gas-phase reaction Ru(mmp)3 → Ru(mmp)2 + mmp, mmp: 1-methoxy-2-methyl-2-propoxo | ωB97M(2)//PBE0-D3(BJ) (remark: not checked against measurements) | bond dissociation enthalpy at 298 K: 321.5 kJ/mol